When the gas-phase ligand exchange BCl3 + AlH3 → BHCl2 + AlH2Cl is calculated with CCSD(T)//ωB97X-D3(BJ) (remark: not checked against measurements), the enthalpy of the singlet transition state for step 2 of 2 relative to the separated reactants at 298 K is -95.9 kJ mol⁻¹.
When the gas-phase reaction Hf(CH3O)3Cp + Si(NH2)4 → Hf(CH3O)3(NH2) + Si(NH2)3(cyclo[CHCHCHCHCH]) (second reactant: a molecular model of an amino group; surface modeled: silicon nitride) is calculated with r²SCAN-D4//ωB97X-D3(BJ) (remark: not checked against measurements; another of the model's groups binds in the highest saddle, which may lie too low), the enthalpy of the singlet transition state for step 2 of 2 relative to the separated reactants at 298 K is 87.7 kJ mol⁻¹.
When the gas-phase reaction HfCpCl3 + SiH3OSiOSiH3 → Hf(SiCl(OSiH3)2)CpCl2 (second reactant: a molecular model of a twofold Si, which is a silylene; surface modeled: silica) is calculated with PBE0-D3(BJ)//ωB97X-D3(BJ) (remark: not checked against measurements; another of the model's groups binds in the highest saddle, which may lie too low), the enthalpy of the singlet transition state for step 1 of 2 relative to the separated reactants at 298 K is -36.9 kJ mol⁻¹.
When the formation of Mo(NH₂O)(OH)Br₂ from MoO₂Br₂ and NH₃ via gas-phase addition is calculated with CCSD(T)//ωB97X-D3(BJ) (remark: not checked against measurements; part of the path wasn't followed, so the barrier may be higher; its basis overbinds saddles with such heavy atoms, so the barrier is probably too low), the enthalpy of the transition state at 298 K relative to the separated reactants for step 1 of 2 on the triplet pathway is 306.1 kJ mol⁻¹.
When CuCl + N₂O → CuOCl + N₂ (O transfer, gas phase) is calculated with ωB97M-V//ωB97X-D3(BJ) (remark: this method missed its lab check on activation energies), the enthalpy of the transition state at 298 K relative to the separated reactants for step 1 of 2 on the triplet pathway is 176.9 kJ mol⁻¹.
When the exchange reaction BCl₃(g) + BH₃(g) → BHCl₂(g) + BH₂Cl(g) is calculated with PBE0-D3(BJ)//ωB97X-D3(BJ) (remark: not checked against measurements), the enthalpy of the singlet transition state for step 2 of 2 relative to the separated reactants at 298 K is -28.0 kJ mol⁻¹.
We ran PW6B95-D3(BJ)//ωB97X-D3(BJ) on the gas-phase ligand exchange BCl3 + AlI3 → BCl2I + AlClI2 (remark: not checked against measurements) and found that its enthalpy of the singlet transition state for step 2 of 2 relative to the separated reactants at 298 K is -8.7 kJ mol⁻¹.
When the exchange reaction CuCl(g) + AlH(CH₃)₂(g) → CuH(g) + Al(CH₃)₂Cl(g) is calculated with CCSD(T)//ωB97X-D3(BJ) (remark: not checked against measurements; its basis overbinds saddles with such heavy atoms, so the barrier is probably too low), the enthalpy of the singlet transition state for step 1 of 2 relative to the separated reactants at 298 K is -142.9 kJ mol⁻¹.
We ran CCSD(T)//ωB97X-D3(BJ) on the vapor-phase conversion of MoO₂I₂ and CH₃ into MoO₂I and CH₃I by an abstraction mechanism (remark: the same calculation in ωB97M-V missed its lab check on activation energies; the saddle lies below the separated products; part of the path wasn't followed, so the barrier may be higher; its basis overbinds saddles with such heavy atoms, so the barrier is probably too low) and found that its transition-state enthalpy at 298 K (relative to the separated reactants, doublet path) is 25.5 kJ/mol.
When the gas-phase ligand exchange Rh(CH2CHCHCH2)Cp + AlH3 → RhH(CH2CHCHCH2) + AlH2Cp is calculated with r²SCAN-D4//ωB97X-D3(BJ) (remark: not checked against measurements; one step's saddle wasn't found in DFT), the enthalpy of the singlet transition state for step 1 of 2 relative to the separated reactants at 298 K is 4.4 kJ mol⁻¹.
When the gas-phase ligand exchange TiCpCl3 + AlH3 → TiHCpCl2 + AlH2Cl is calculated with r²SCAN-D4//ωB97X-D3(BJ) (remark: not checked against measurements), the enthalpy of the singlet transition state for step 2 of 2 relative to the separated reactants at 298 K is -74.7 kJ mol⁻¹.
When the gas-phase addition MoO2Cl2 + HCHO → Mo(HCOO)(OH)Cl2 is calculated with ωB97M-V//ωB97X-D3(BJ) (remark: not checked against measurements), the enthalpy of the transition state at 298 K relative to the separated reactants for step 1 of 2 on the triplet pathway is 231.8 kJ mol⁻¹.
When the formation of RuH(O)₃(BH₂O) from RuO₄ and BH₃ via gas-phase addition is calculated with PBE0-D3(BJ)//ωB97X-D3(BJ) (ωB97X-V for some structures) (remark: not checked against measurements; DFT didn't confirm the whole path; spin-contaminated; a lower saddle may exist), the enthalpy of the singlet transition state for step 2 of 2 relative to the separated reactants at 298 K is -39.8 kJ mol⁻¹.
When the exchange reaction NbF₅(g) + AlH₃(g) → NbHF₄(g) + AlH₂F(g) is calculated with ωB97M-V//ωB97X-D3(BJ) (remark: not checked against measurements), the enthalpy of the singlet transition state for step 2 of 2 relative to the separated reactants at 298 K is -87.3 kJ mol⁻¹.
When the gas-phase conversion of RhCl(CO)₂ to Rh(SiCl₃)(CO)₂ via silylation by Si₂Cl₆ with release of SiCl₄ is calculated with PBE0-D3(BJ)//ωB97X-D3(BJ) (remark: not checked against measurements), the enthalpy of the singlet transition state for step 1 of 2 relative to the separated reactants at 298 K is -14.5 kJ mol⁻¹.
We ran PBE0-D3(BJ)//ωB97X-D3(BJ) on the gas-phase addition MoO2Cl2 + NH3 → Mo(NH2O)(OH)Cl2 (remark: not checked against measurements; spin-contaminated; part of the path wasn't followed, so the barrier may be higher) and found that its enthalpy of the singlet transition state for step 1 of 2 relative to the separated reactants at 298 K is 238.4 kJ mol⁻¹.
We ran PW6B95-D3(BJ)//ωB97X-D3(BJ) on the gas-phase ligand exchange Pt(CH3)3Cp + AlH3 → PtH(CH3)2Cp + AlH2(CH3) (remark: not checked against measurements) and found that its enthalpy of the singlet transition state for step 1 of 2 relative to the separated reactants at 298 K is 24.1 kJ mol⁻¹.
When the gas-phase ligand exchange Ir(MeCp)(chd) + AlH3 → IrH(chd) + AlH2(MeCp) (chd: 1,3-cyclohexadiene) is calculated with PW6B95-D3(BJ)//ωB97X-D3(BJ) (remark: not checked against measurements), the enthalpy of the singlet transition state for step 1 of 2 relative to the separated reactants at 298 K is 13.8 kJ mol⁻¹.
We ran PW6B95-D3(BJ)//ωB97X-D3(BJ) on the gas-phase conversion of IrF₆ to IrF₅I via protonolysis by HI with release of HF (remark: the same calculation in ωB97M-V missed its lab check on activation energies; strong spin-orbit coupling is left out) and found that its transition-state enthalpy at 298 K (relative to the separated reactants, quartet path, step 1 of 2) is 3.4 kJ/mol.
When the gas-phase oxidative addition Rh(EtCp) + H2 → RhH2(EtCp) is calculated with PW6B95-D3(BJ)//ωB97X-D3(BJ) (remark: the same calculation in ωB97M-V missed its lab check on activation energies; DFT didn't confirm the whole path), the enthalpy of the transition state at 298 K relative to the separated reactants for step 2 of 2 on the triplet pathway is -16.1 kJ mol⁻¹.
We ran PW6B95-D3(BJ)//ωB97X-D3(BJ) on the gas-phase reaction HfCpCl3 + cyclo[OSiH2OSiH2OSiH2OSiH2] → Hf(OSiH2OSiH2OSiH2OSiH2Cl)CpCl2 (second reactant: a molecular model of a siloxane ring of four Si; surface modeled: silica) (remark: not checked against measurements; part of the path wasn't followed, so the barrier may be higher) and found that its ΔH‡(298 K) from separated reactants on the singlet surface is 47.2 kJ mol⁻¹.
We ran PW6B95-D3(BJ)//ωB97X-D3(BJ) on the gas-phase reaction Al(CH3CH(CH3)O)(CH3)2 + HOSiH2OSiH2OH → Al(OSiH2OSiH2OH)(CH3CH(CH3)O)(CH3) + CH4 (path: direct proton transfer from the second OH; second reactant: a molecular model of a pair of neighbouring silanols; surface modeled: silica) (remark: not checked against measurements) and found that its enthalpy of the singlet transition state for step 1 of 2 relative to the separated reactants at 298 K is -52.1 kJ mol⁻¹.
We ran PW6B95-D3(BJ)//ωB97X-D3(BJ) on the gas-phase reaction HfCpCl3 + Si(NH2)4 → Hf(NH2)Cl3 + Si(NH2)3(cyclo[CHCHCHCHCH]) (second reactant: a molecular model of an amino group; surface modeled: silicon nitride) (remark: not checked against measurements; another of the model's groups binds in the highest saddle, which may lie too low) and found that its enthalpy of the singlet transition state for step 1 of 2 relative to the separated reactants at 298 K is 81.5 kJ mol⁻¹.
We ran r²SCAN-D4//ωB97X-D3(BJ) on the gas-phase oxidative addition Ru(cod)(CO)2 + H2 → RuH2(cod)(CO)2 (cod: 1,5-cyclooctadiene) (remark: the same calculation in ωB97M-V missed its lab check on activation energies) and found that its enthalpy of the singlet transition state for step 2 of 2 relative to the separated reactants at 298 K is -49.5 kJ mol⁻¹.